Computed values

Formula	Space group	Theory	Remark	Relative total energy (P-43m phase taken as zero) [meV atom⁻¹]
AuSnSb	P3m1, #156	PBEsol+D3(BJ)	doubtful: it includes the strain energy of another functional's geometry	-54.50